Relaxed structures from a DFT study of interstitial F in a stack of monoclinic HfO2(010) between TiN(001) electrodes with 3.7 more O per nm²

They can include metastable forms and reference structures, such as a clean host or a free molecule. Learned potentials proposed many of the starting structures, and made any amorphous part.

A periodic cell (FHf56N60O120Ti60), relaxed in r2SCAN:
297
Lattice="10.59 0 0 3.6134 10.0883 0 -0.6001 1.0899 30.2853" pbc="T T T"
N 11.13 2.063 0.049
N 6.988 2.917 0.04
N 2.916 3.758 0.043
N 3.514 7.965 0.041
N 4.662 1.213 0.06
N 9.378 4.549 0.07
N 5.288 5.442 0.134
N 11.785 6.213 0.061
N 7.643 7.1 0.074
N 10.002 8.747 0.096
N 5.905 9.661 0.063
N 9.075 2.472 2.046
Ti 8.779 0.337 2.067
N 6.709 0.788 2.071
Ti 4.655 1.208 2.146
N 2.596 1.642 2.096
Ti 11.135 2.049 2.108
Ti 7.004 2.926 2.104
N 4.942 3.322 2.083
Ti 2.883 3.749 2.15
N 11.448 4.151 2.093
Ti 9.38 4.572 2.13
N 7.326 5.02 2.112
N 3.223 5.844 2.106
N 9.698 6.661 2.102
N 5.589 7.542 2.094
N 12.062 8.322 2.07
Ti 10.012 8.758 2.148
N 7.953 9.199 2.125
Ti 5.907 9.642 2.147
N 3.857 10.037 2.063
Ti 5.283 5.431 2.174
Ti 11.755 6.216 2.161
Ti 7.643 7.113 2.169
Ti 3.53 7.953 2.151
N 8.872 0.176 4.036
Ti 9.134 2.529 4.045
Ti 6.682 0.741 4.102
N 6.908 3.072 4.092
Ti 2.585 1.639 4.234
Ti 4.942 3.32 4.235
Ti 9.694 6.666 4.233
Ti 5.595 7.543 4.227
N 3.536 7.938 4.25
Ti 12.064 8.333 4.223
N 4.669 1.213 4.268
N 11.109 2.053 4.27
N 2.907 3.739 4.257
Ti 11.448 4.153 4.299
N 9.382 4.56 4.269
Ti 7.329 5.011 4.293
N 5.269 5.432 4.259
Ti 3.213 5.842 4.269
N 11.752 6.252 4.263
N 7.641 7.102 4.259
N 10.013 8.784 4.273
Ti 7.954 9.205 4.305
N 5.895 9.628 4.253
Ti 3.848 10.044 4.281
F 7.962 1.638 5.32
Ti 5.28 5.411 6.344
Ti 4.659 1.226 6.397
N 2.593 1.639 6.439
Ti 11.12 2.071 6.447
N 4.976 3.31 6.411
Ti 2.92 3.744 6.361
N 11.462 4.179 6.442
Ti 9.395 4.559 6.411
N 3.218 5.859 6.421
Ti 11.751 6.286 6.368
N 9.692 6.667 6.439
Ti 7.627 7.078 6.351
N 5.585 7.525 6.393
Ti 3.53 7.972 6.353
N 12.057 8.376 6.43
Ti 10.006 8.766 6.411
N 7.945 9.193 6.434
Ti 5.894 9.622 6.363
N 3.821 10.064 6.44
Ti 6.983 2.928 6.512
N 7.331 4.965 6.45
Ti 8.77 0.294 6.575
N 6.596 0.683 6.687
N 9.221 2.575 6.767
N 2.922 3.772 8.42
N 7.619 7.074 8.403
N 3.546 7.967 8.439
N 8.769 0.313 8.493
N 4.615 1.223 8.494
N 6.98 2.877 8.492
N 9.414 4.589 8.539
N 5.263 5.435 8.471
N 11.735 6.307 8.476
N 9.994 8.729 8.539
N 5.897 9.621 8.467
Ti 2.578 1.601 8.598
N 0.591 2.086 8.57
Ti 11.533 4.242 8.605
Ti 7.279 4.972 8.609
Ti 3.266 5.949 8.572
Ti 9.64 6.621 8.609
Ti 7.934 9.203 8.558
Ti 3.864 9.96 8.611
Ti 6.654 0.806 8.657
Ti 9.176 2.579 8.733
Ti 4.852 3.35 8.692
Ti 5.672 7.504 8.66
Ti 11.97 8.325 8.782
O 4.793 3.296 10.494
O 7.291 4.522 10.517
O 3.214 6.378 10.481
O 9.252 6.651 10.493
O 5.804 7.581 10.47
O 8.166 9.327 10.537
O 6.997 0.911 10.633
O 2.395 1.508 10.578
O 1.254 4.261 10.558
O 3.627 9.851 10.587
O 9.418 2.25 10.662
O 11.74 8.544 10.656
Hf 0.764 2.478 11.444
Hf 6.398 2.739 11.464
Hf 4.207 8.029 11.494
Hf 9.781 8.37 11.469
Hf 12.435 10.478 11.676
Hf 7.114 10.473 11.909
Hf 2.558 5.252 12.014
Hf 8.076 5.63 11.994
O 5.067 1.507 12.568
O 10.281 1.436 12.832
O 4.125 6.534 12.824
O 5.648 9.159 12.797
O 9.55 6.822 12.866
O 7.671 1.713 13.034
O 1.134 3.926 13.013
O 6.524 4.1 12.996
O 9.091 4.29 13.05
O 2.976 9.045 12.989
O 10.983 9.272 12.963
O 3.757 4.086 13.116
O 8.344 9.155 13.073
O 2.316 1.578 13.162
O 12.157 6.508 13.201
O 6.846 6.606 13.2
Hf 5.237 5.389 14.031
Hf 10.554 5.442 14.043
Hf 9.726 10.523 14.045
Hf 4.417 10.404 14.056
Hf 2.567 3.147 14.524
Hf 7.917 3.227 14.473
Hf 7.061 8.188 14.474
Hf 12.327 8.208 14.463
O 6.235 2.119 15.177
O 5.387 7.112 15.206
O 0.934 2.012 15.271
O 10.711 7.116 15.256
O 3.175 9.552 15.524
O 5.855 9.573 15.533
O 8.503 9.6 15.543
O 1.378 4.541 15.577
O 4.042 4.53 15.581
O 9.342 4.536 15.558
O 6.694 4.563 15.589
O 11.132 9.613 15.555
O 3.596 2.037 15.865
O 8.85 2.063 15.865
O 2.725 7.098 15.867
O 8.027 7.118 15.877
Hf 10.541 3.135 16.625
Hf 5.259 3.156 16.631
Hf 4.404 8.168 16.614
Hf 9.71 8.207 16.621
Hf 7.113 10.454 17.049
Hf 2.647 5.417 17.058
Hf 7.951 5.424 17.069
Hf 12.394 10.467 17.057
O 5.191 1.44 17.761
O 10.461 1.441 17.779
O 4.341 6.484 17.771
O 9.636 6.496 17.773
O 1.214 4.029 18.097
O 6.513 4.034 18.107
O 5.671 9.074 18.075
O 10.969 9.084 18.09
O 3.863 4.021 18.169
O 9.154 4.03 18.172
O 3.019 9.067 18.155
O 8.317 9.071 18.161
O 2.542 1.441 18.487
O 7.833 1.452 18.496
O 6.991 6.49 18.497
O 12.29 6.486 18.5
Hf 5.289 5.412 19.21
Hf 10.584 5.417 19.206
Hf 4.451 10.454 19.196
Hf 9.748 10.466 19.208
Hf 2.587 3.149 19.633
Hf 7.884 3.161 19.645
Hf 7.046 8.202 19.63
Hf 12.34 8.198 19.637
O 0.888 2.075 20.343
O 6.178 2.087 20.349
O 5.343 7.125 20.341
O 10.635 7.129 20.34
O 1.366 4.531 20.75
O 4.017 4.544 20.676
O 9.316 4.547 20.685
O 3.182 9.584 20.669
O 5.822 9.58 20.732
O 8.471 9.594 20.668
O 11.12 9.587 20.743
O 6.663 4.542 20.763
O 3.528 2.086 21.078
O 8.851 2.085 21.061
O 2.698 7.119 21.067
O 7.994 7.13 21.066
Hf 10.531 3.147 21.785
Hf 5.222 3.163 21.791
Hf 4.385 8.19 21.773
Hf 9.686 8.199 21.783
Hf 2.625 5.408 22.221
Hf 7.929 5.446 22.227
Hf 7.075 10.459 22.21
Hf 12.386 10.479 22.217
O -0.125 1.463 22.976
O 5.129 1.485 22.963
O 4.309 6.494 22.962
O 9.609 6.516 22.97
O 1.203 4.004 23.285
O 3.832 4.012 23.293
O 6.483 4.041 23.304
O 9.16 4.063 23.316
O 2.995 9.079 23.285
O 5.64 9.053 23.252
O 8.291 9.083 23.256
O 10.959 9.073 23.263
O 7.794 1.513 23.572
O 1.623 6.501 23.583
O 6.946 6.505 23.629
O 2.489 1.407 23.667
Hf 9.766 10.469 24.313
Hf 5.277 5.423 24.367
Hf 10.595 5.409 24.373
Hf 4.419 10.387 24.373
Hf 2.611 3.091 24.797
Hf 7.92 3.208 24.789
Hf 7.093 8.227 24.812
Hf 12.369 8.178 24.798
O 6.379 1.967 25.644
O 5.484 7.012 25.633
O 10.769 7.109 25.635
O 8.572 9.531 25.719
O 1.043 1.821 25.811
O 3.991 4.458 25.761
O 9.362 4.569 25.849
O 3.241 9.324 25.795
O 5.806 9.519 25.85
O 11.195 9.703 25.831
O 1.347 4.345 25.877
O 9.025 2.087 26.028
O 6.69 4.456 26.043
O 2.782 6.792 25.97
O 8.212 7.073 26.006
O 3.64 2.02 26.278
Hf 4.255 7.979 26.849
Hf 9.773 8.366 26.814
Hf 5.22 3.126 26.923
Hf 10.501 3.153 27.172
Hf 8.135 5.583 27.349
Hf 7.98 1.052 27.426
Hf 2.536 5.25 27.365
Hf 5.901 10.887 27.392
O 9.948 1.248 28.197
O 6.328 1.999 28.245
O 1.73 2.634 28.231
O 8.7 3.734 28.231
O 11.171 5.069 28.191
O 4.152 4.293 28.287
O 6.514 6.065 28.329
O 3.059 6.963 28.349
O 9.108 7.254 28.344
O 5.022 9.097 28.323
O 11.107 9.335 28.271
O 7.513 10.332 28.347
Ti 10.931 5.261 30.08
Ti 6.611 6.12 30.136
Ti 7.458 10.277 30.146
Ti 3.168 11.105 30.104
N 8.157 1.408 30.243
Ti 1.961 2.688 30.245
Ti 8.508 3.635 30.228
Ti 4.342 4.361 30.227
Ti 2.679 6.983 30.242
Ti 5.025 8.706 30.242
Ti 11.416 9.356 30.195
Ti 6.12 1.907 30.253
Ti 9.059 7.675 30.252

A periodic cell (FHf56N60O120Ti60), relaxed in r2SCAN:
297
Lattice="10.59 0 0 3.6134 10.0883 0 -0.6001 1.0899 30.2853" pbc="T T T"
N 11.139 2.046 0.026
N 2.919 3.766 0.025
N 11.777 6.231 0.045
N 3.511 7.973 0.048
N 4.661 1.218 0.085
N 7 2.905 0.059
N 9.354 4.568 0.052
N 5.283 5.451 0.137
N 7.641 7.107 0.07
N 9.998 8.764 0.117
N 5.901 9.672 0.054
Ti 8.769 0.357 2.105
N 6.703 0.797 2.098
N 2.612 1.643 2.073
Ti 11.138 2.052 2.077
N 9.065 2.473 2.051
Ti 7.005 2.922 2.142
N 4.956 3.322 2.104
Ti 2.904 3.748 2.137
N 11.445 4.168 2.068
Ti 9.367 4.588 2.11
N 7.306 5.015 2.112
N 3.224 5.859 2.101
Ti 11.745 6.262 2.141
N 9.694 6.69 2.083
N 5.583 7.546 2.092
N 12.055 8.357 2.089
N 7.954 9.212 2.126
Ti 5.896 9.642 2.143
N 3.836 10.029 2.061
Ti 4.667 1.206 2.158
Ti 5.274 5.444 2.172
Ti 7.638 7.113 2.169
Ti 3.521 7.954 2.15
Ti 10.003 8.795 2.166
N 0.648 1.857 4.04
Ti 9.021 2.404 4.055
Ti 11.494 4.235 4.13
N 9.276 4.764 4.1
Ti 4.952 3.323 4.228
Ti 5.575 7.534 4.227
Ti 12.059 8.377 4.216
N 5.9 9.622 4.246
N 8.764 0.384 4.26
Ti 6.706 0.794 4.282
N 4.647 1.224 4.263
Ti 2.598 1.64 4.255
N 7.033 2.898 4.274
N 2.89 3.75 4.256
Ti 7.31 5 4.288
N 5.274 5.428 4.267
Ti 3.228 5.862 4.292
N 11.749 6.266 4.26
Ti 9.685 6.712 4.252
N 7.63 7.119 4.252
N 3.526 7.951 4.253
N 10.005 8.792 4.269
Ti 7.958 9.224 4.286
Ti 3.837 10.026 4.262
F 10.251 3.267 5.305
Ti 7.63 7.085 6.341
Ti 8.753 0.364 6.447
N 6.693 0.787 6.439
Ti 4.635 1.249 6.371
N 2.57 1.652 6.432
Ti 7.025 2.882 6.421
N 4.956 3.327 6.41
Ti 2.894 3.758 6.398
N 7.34 4.98 6.441
Ti 5.281 5.418 6.36
N 3.228 5.874 6.425
Ti 11.75 6.302 6.396
N 9.687 6.668 6.427
N 5.585 7.531 6.39
Ti 3.529 7.983 6.367
N 12.058 8.371 6.424
Ti 10.011 8.768 6.376
N 7.953 9.214 6.424
Ti 5.894 9.636 6.354
N 3.835 10.067 6.436
Ti 9.366 4.628 6.476
Ti 0.553 1.995 6.554
N 8.952 2.36 6.739
N 11.562 4.296 6.66
N 7.619 7.101 8.398
N 3.54 7.979 8.441
N 8.755 0.318 8.502
N 4.63 1.221 8.467
N 0.563 2.059 8.523
N 6.972 2.869 8.513
N 2.929 3.772 8.452
N 9.387 4.585 8.496
N 5.273 5.437 8.469
N 11.723 6.335 8.509
N 9.991 8.77 8.495
N 5.906 9.621 8.463
Ti 6.703 0.817 8.596
Ti 2.594 1.593 8.59
Ti 11.514 4.301 8.649
Ti 7.268 4.928 8.602
Ti 3.277 5.96 8.562
Ti 9.623 6.669 8.595
Ti 7.956 9.247 8.564
Ti 3.819 9.948 8.621
Ti 9.099 2.494 8.709
Ti 4.863 3.339 8.687
Ti 5.696 7.52 8.662
Ti 11.965 8.363 8.782
O 4.788 3.284 10.491
O 7.295 4.522 10.517
O 3.224 6.381 10.491
O 9.245 6.659 10.491
O 5.808 7.583 10.472
O 8.164 9.335 10.53
O 6.985 0.908 10.598
O 2.368 1.505 10.574
O 1.254 4.257 10.591
O 3.621 9.841 10.591
O 9.42 2.239 10.65
O 11.716 8.548 10.65
Hf 6.404 2.733 11.438
Hf 0.759 2.476 11.474
Hf 4.21 8.022 11.5
Hf 9.77 8.367 11.481
Hf 12.423 10.474 11.663
Hf 7.107 10.481 11.903
Hf 2.564 5.254 12.021
Hf 8.075 5.628 11.993
O 5.064 1.504 12.562
O 10.264 1.431 12.842
O 4.125 6.534 12.838
O 5.646 9.162 12.8
O 9.542 6.822 12.875
O 7.663 1.709 13.018
O 1.133 3.925 13.034
O 6.526 4.094 12.988
O 9.095 4.287 13.045
O 2.971 9.041 12.987
O 10.977 9.27 12.963
O 3.759 4.082 13.12
O 8.335 9.155 13.068
O 2.302 1.584 13.152
O 12.154 6.508 13.201
O 6.844 6.603 13.199
Hf 5.242 5.38 14.031
Hf 10.553 5.441 14.046
Hf 9.72 10.524 14.039
Hf 4.412 10.399 14.057
Hf 2.568 3.146 14.529
Hf 7.919 3.22 14.463
Hf 7.06 8.184 14.474
Hf 12.328 8.206 14.464
O 6.238 2.115 15.173
O 5.393 7.105 15.212
O 0.938 2.005 15.274
O 10.715 7.112 15.26
O 3.176 9.546 15.525
O 5.855 9.569 15.533
O 8.504 9.594 15.54
O 1.38 4.537 15.584
O 4.045 4.525 15.584
O 9.343 4.53 15.556
O 6.698 4.556 15.585
O 11.132 9.61 15.555
O 3.601 2.03 15.862
O 8.853 2.058 15.86
O 2.728 7.094 15.867
O 8.031 7.113 15.874
Hf 10.542 3.131 16.625
Hf 5.263 3.15 16.63
Hf 4.407 8.163 16.614
Hf 9.711 8.204 16.621
Hf 7.114 10.449 17.048
Hf 2.65 5.413 17.06
Hf 7.953 5.419 17.067
Hf 12.394 10.464 17.056
O 5.194 1.436 17.761
O 10.461 1.438 17.781
O 4.342 6.481 17.774
O 9.638 6.492 17.773
O 1.216 4.024 18.101
O 6.515 4.03 18.107
O 5.673 9.07 18.076
O 10.97 9.081 18.091
O 3.866 4.016 18.17
O 9.156 4.026 18.171
O 3.02 9.064 18.155
O 8.319 9.067 18.161
O 2.544 1.437 18.486
O 7.834 1.449 18.495
O 6.994 6.486 18.496
O 12.292 6.483 18.5
Hf 5.293 5.408 19.21
Hf 10.587 5.413 19.206
Hf 4.453 10.45 19.196
Hf 9.75 10.462 19.209
Hf 2.591 3.144 19.634
Hf 7.888 3.156 19.646
Hf 7.049 8.197 19.631
Hf 12.344 8.194 19.637
O 0.894 2.069 20.346
O 5.348 7.12 20.343
O 10.639 7.125 20.342
O 6.183 2.082 20.353
O 4.022 4.539 20.677
O 9.321 4.542 20.686
O 3.185 9.58 20.67
O 5.827 9.576 20.733
O 8.475 9.589 20.67
O 11.124 9.584 20.743
O 1.37 4.526 20.751
O 6.668 4.537 20.765
O 3.535 2.08 21.079
O 8.856 2.08 21.062
O 2.704 7.114 21.067
O 7.999 7.125 21.067
Hf 10.536 3.143 21.786
Hf 5.226 3.158 21.794
Hf 4.389 8.187 21.774
Hf 9.691 8.195 21.784
Hf 2.63 5.403 22.22
Hf 7.934 5.441 22.228
Hf 7.079 10.454 22.213
Hf 12.389 10.475 22.219
O -0.123 1.46 22.979
O 5.131 1.486 22.975
O 4.312 6.491 22.963
O 9.614 6.512 22.973
O 1.207 3.999 23.288
O 3.836 4.009 23.294
O 6.487 4.035 23.308
O 9.165 4.059 23.319
O 5.645 9.05 23.252
O 2.999 9.075 23.284
O 8.297 9.081 23.258
O 10.962 9.072 23.263
O 7.795 1.513 23.573
O 1.628 6.495 23.582
O 6.95 6.5 23.628
O 2.491 1.405 23.666
Hf 9.775 10.468 24.315
Hf 5.28 5.419 24.367
Hf 10.601 5.404 24.377
Hf 4.425 10.384 24.375
Hf 2.614 3.088 24.8
Hf 7.929 3.207 24.794
Hf 7.103 8.218 24.812
Hf 12.382 8.167 24.798
O 5.492 7.006 25.632
O 10.777 7.104 25.634
O 6.416 1.945 25.685
O 8.584 9.528 25.722
O 1.055 1.812 25.817
O 3.994 4.454 25.762
O 3.256 9.312 25.793
O 5.821 9.512 25.848
O 11.212 9.692 25.824
O 1.35 4.339 25.882
O 9.364 4.568 25.854
O 9.045 2.084 26.018
O 6.692 4.452 26.042
O 2.787 6.782 25.976
O 8.221 7.068 26.008
O 3.656 2.014 26.271
Hf 9.789 8.367 26.81
Hf 5.217 3.138 26.929
Hf 4.262 7.969 26.851
Hf 10.497 3.153 27.182
Hf 7.96 1.059 27.402
Hf 2.527 5.24 27.384
Hf 8.136 5.579 27.358
Hf 5.919 10.874 27.385
O 9.921 1.25 28.204
O 1.748 2.633 28.222
O 8.688 3.728 28.229
O 11.162 5.062 28.194
O 6.315 2.006 28.261
O 4.155 4.287 28.296
O 6.509 6.055 28.331
O 3.054 6.969 28.349
O 9.102 7.269 28.339
O 5.027 9.096 28.321
O 11.088 9.361 28.275
O 7.521 10.342 28.36
Ti 10.937 5.273 30.119
Ti 6.617 6.119 30.141
Ti 3.16 11.12 30.107
Ti 6.134 1.932 30.239
Ti 1.966 2.681 30.2
Ti 8.479 3.626 30.229
Ti 2.671 6.994 30.226
Ti 9.049 7.696 30.215
Ti 5.013 8.702 30.24
Ti 11.407 9.385 30.229
Ti 7.454 10.286 30.165
N 8.141 1.444 30.274
Ti 4.341 4.376 30.267

A periodic cell (FHf56N60O120Ti60), relaxed in r2SCAN:
297
Lattice="10.59 0 0 3.6134 10.0883 0 -0.6001 1.0899 30.2853" pbc="T T T"
N 11.165 2.087 0.022
N 7.024 2.894 0.042
N 2.939 3.761 0.031
N 3.541 7.949 0.037
N 5.937 9.671 0.021
N 4.684 1.216 0.067
N 9.385 4.559 0.076
N 5.308 5.441 0.148
N 11.798 6.211 0.071
N 7.664 7.095 0.082
N 10.013 8.746 0.091
Ti 8.757 0.347 2.012
Ti 11.176 2.094 2.048
N 9.09 2.468 2.047
N 3.857 10.046 2.04
N 6.712 0.788 2.057
Ti 4.68 1.203 2.14
N 2.633 1.648 2.067
Ti 7.015 2.899 2.136
N 4.982 3.318 2.099
N 11.471 4.169 2.078
Ti 9.397 4.579 2.14
N 7.344 4.998 2.131
N 3.249 5.843 2.111
N 9.709 6.662 2.107
N 5.61 7.538 2.09
Ti 3.546 7.93 2.136
N 12.069 8.327 2.064
N 7.97 9.198 2.12
Ti 5.937 9.642 2.128
Ti 2.942 3.759 2.154
Ti 5.309 5.427 2.189
Ti 11.771 6.227 2.161
Ti 7.657 7.098 2.18
Ti 9.998 8.755 2.15
N 8.647 0.253 3.97
N 0.684 2.16 4.021
Ti 9.079 2.498 4.056
Ti 3.853 10.017 4.072
N 4.669 1.213 4.249
Ti 5.003 3.302 4.237
N 2.941 3.752 4.249
Ti 5.594 7.555 4.23
Ti 12.072 8.357 4.204
Ti 6.738 0.782 4.251
Ti 2.601 1.64 4.26
N 7.061 2.877 4.269
Ti 11.461 4.156 4.264
N 9.404 4.546 4.27
Ti 7.358 4.966 4.3
N 5.296 5.422 4.269
Ti 3.242 5.868 4.268
N 11.769 6.257 4.257
Ti 9.708 6.649 4.253
N 7.654 7.096 4.258
N 3.541 7.969 4.262
N 10.012 8.764 4.258
Ti 7.958 9.213 4.283
N 5.891 9.64 4.254
F 9.917 1.22 5.372
Ti 5.287 5.413 6.342
Ti 7.646 7.091 6.339
N 6.757 0.783 6.438
Ti 4.671 1.232 6.372
N 2.582 1.645 6.432
Ti 7.044 2.881 6.414
N 4.982 3.313 6.402
Ti 2.93 3.75 6.354
N 11.46 4.16 6.445
Ti 9.399 4.571 6.4
N 7.34 4.987 6.44
N 3.235 5.857 6.431
Ti 11.768 6.274 6.369
N 9.706 6.672 6.427
N 5.606 7.518 6.394
Ti 3.559 7.945 6.398
N 12.083 8.375 6.427
Ti 10.026 8.772 6.368
N 7.969 9.208 6.427
Ti 5.915 9.617 6.382
Ti 8.747 0.281 6.624
Ti 0.576 2.141 6.584
N 9.017 2.631 6.747
N 3.939 9.897 6.681
N 2.932 3.776 8.428
N 7.642 7.087 8.394
N 8.771 0.312 8.514
N 4.662 1.22 8.473
N 0.588 2.115 8.546
N 6.988 2.876 8.517
N 9.416 4.604 8.539
N 5.284 5.425 8.464
N 11.74 6.308 8.486
N 3.569 7.934 8.473
N 10.015 8.759 8.502
N 5.953 9.604 8.492
Ti 6.697 0.844 8.613
Ti 2.63 1.615 8.573
Ti 11.527 4.268 8.638
Ti 7.293 4.944 8.596
Ti 3.285 5.911 8.597
Ti 9.64 6.63 8.597
Ti 7.984 9.225 8.57
Ti 9.119 2.609 8.734
Ti 4.891 3.346 8.676
Ti 5.708 7.489 8.682
Ti 3.917 9.901 8.665
Ti 11.968 8.317 8.793
O 4.795 3.285 10.479
O 7.301 4.522 10.513
O 3.231 6.35 10.493
O 9.253 6.661 10.489
O 5.821 7.546 10.492
O 8.168 9.33 10.534
O 6.988 0.902 10.602
O 2.379 1.51 10.571
O 1.243 4.261 10.568
O 3.628 9.832 10.63
O 9.414 2.242 10.654
O 11.728 8.534 10.66
Hf 6.404 2.735 11.441
Hf 0.755 2.473 11.456
Hf 4.226 8.018 11.522
Hf 9.773 8.369 11.481
Hf 12.423 10.469 11.673
Hf 7.106 10.486 11.902
Hf 2.548 5.25 12.029
Hf 8.064 5.636 11.992
O 5.062 1.508 12.556
O 10.265 1.432 12.836
O 4.105 6.531 12.848
O 5.641 9.158 12.798
O 9.532 6.827 12.873
O 7.66 1.711 13.021
O 1.121 3.924 13.019
O 6.514 4.098 12.984
O 9.08 4.294 13.045
O 2.967 9.036 13.001
O 10.975 9.275 12.964
O 3.747 4.079 13.119
O 8.33 9.159 13.07
O 2.301 1.577 13.157
O 12.138 6.51 13.203
O 6.831 6.606 13.202
Hf 5.232 5.379 14.037
Hf 10.539 5.443 14.046
Hf 9.712 10.525 14.043
Hf 4.402 10.401 14.06
Hf 2.554 3.146 14.528
Hf 7.906 3.225 14.463
Hf 7.05 8.188 14.476
Hf 12.315 8.207 14.469
O 6.22 2.122 15.167
O 5.378 7.109 15.211
O 0.921 2.011 15.269
O 10.698 7.115 15.26
O 3.163 9.552 15.53
O 5.843 9.573 15.532
O 8.49 9.599 15.539
O 1.365 4.54 15.578
O 4.029 4.528 15.584
O 9.328 4.534 15.555
O 6.683 4.562 15.582
O 11.118 9.614 15.555
O 3.583 2.034 15.864
O 8.835 2.062 15.861
O 2.712 7.098 15.87
O 8.016 7.117 15.875
Hf 10.526 3.136 16.625
Hf 5.247 3.154 16.631
Hf 4.393 8.166 16.617
Hf 9.696 8.209 16.623
Hf 7.098 10.453 17.05
Hf 2.634 5.417 17.061
Hf 7.937 5.424 17.068
Hf 12.381 10.467 17.058
O 5.182 1.436 17.752
O 10.449 1.44 17.775
O 4.326 6.483 17.772
O 9.622 6.496 17.772
O 1.199 4.032 18.097
O 6.5 4.036 18.1
O 5.657 9.075 18.074
O 10.956 9.084 18.09
O 3.85 4.018 18.169
O 9.14 4.03 18.17
O 3.005 9.068 18.159
O 8.303 9.069 18.158
O 2.53 1.442 18.489
O 7.824 1.451 18.498
O 6.977 6.491 18.495
O 12.279 6.486 18.505
Hf 5.276 5.411 19.211
Hf 10.569 5.42 19.209
Hf 4.436 10.455 19.198
Hf 9.733 10.467 19.207
Hf 2.567 3.155 19.633
Hf 7.87 3.162 19.644
Hf 7.031 8.202 19.63
Hf 12.325 8.199 19.64
O 0.861 2.082 20.335
O 6.152 2.1 20.325
O 5.325 7.127 20.339
O 10.616 7.135 20.338
O 9.299 4.55 20.684
O 3.997 4.551 20.674
O 3.168 9.585 20.672
O 5.805 9.58 20.731
O 8.452 9.593 20.66
O 11.104 9.593 20.744
O 1.348 4.536 20.754
O 6.649 4.547 20.754
O 3.496 2.097 21.082
O 8.825 2.09 21.072
O 2.679 7.123 21.078
O 7.976 7.134 21.069
Hf 5.206 3.166 21.784
Hf 10.513 3.152 21.788
Hf 4.371 8.189 21.778
Hf 9.669 8.205 21.786
Hf 2.61 5.41 22.229
Hf 7.914 5.447 22.23
Hf 7.061 10.462 22.203
Hf 12.376 10.476 22.219
O 5.142 1.456 22.89
O -0.124 1.462 22.967
O 4.301 6.488 22.961
O 9.601 6.516 22.964
O 1.189 4.009 23.287
O 3.823 4.005 23.298
O 6.476 4.056 23.284
O 9.143 4.064 23.323
O 2.986 9.081 23.296
O 5.624 9.054 23.256
O 8.273 9.082 23.255
O 10.95 9.073 23.266
O 7.812 1.498 23.594
O 1.617 6.508 23.597
O 6.939 6.51 23.64
O 2.493 1.401 23.685
Hf 9.739 10.484 24.311
Hf 5.27 5.419 24.366
Hf 10.584 5.419 24.374
Hf 4.404 10.391 24.377
Hf 2.597 3.092 24.804
Hf 7.886 3.197 24.788
Hf 7.071 8.243 24.814
Hf 12.337 8.201 24.809
O 6.189 2.095 25.442
O 5.462 7.017 25.626
O 10.735 7.139 25.627
O 8.543 9.55 25.714
O 0.992 1.838 25.809
O 3.975 4.464 25.765
O 3.208 9.344 25.81
O 1.337 4.358 25.878
O 9.36 4.569 25.85
O 5.774 9.532 25.866
O 11.157 9.757 25.863
O 2.748 6.805 25.984
O 8.191 7.095 26.015
O 8.923 2.103 26.108
O 6.69 4.477 26.062
O 3.572 2.029 26.313
Hf 4.232 7.979 26.838
Hf 9.758 8.401 26.816
Hf 5.196 3.105 26.906
Hf 10.496 3.187 27.168
Hf 8.108 5.585 27.324
Hf 2.545 5.237 27.374
Hf 5.831 10.89 27.427
Hf 8.105 1.014 27.588
O 10.085 1.252 28.207
O 6.35 1.962 28.177
O 1.77 2.708 28.219
O 8.716 3.757 28.246
O 11.173 5.092 28.186
O 4.182 4.304 28.294
O 9.106 7.267 28.345
O 5.032 9.05 28.329
O 11.148 9.273 28.287
O 7.482 10.34 28.337
O 6.52 6.068 28.352
O 3.078 6.95 28.354
Ti 10.958 5.267 30.074
Ti 7.457 10.273 30.135
N 8.157 1.403 30.15
Ti 6.146 1.912 30.193
Ti 1.993 2.709 30.178
Ti 8.499 3.656 30.215
Ti 4.375 4.374 30.239
Ti 6.643 6.113 30.151
Ti 2.71 6.986 30.238
Ti 9.065 7.667 30.228
Ti 5.038 8.678 30.222
Ti 11.43 9.337 30.213
Ti 3.22 11.1 30.186
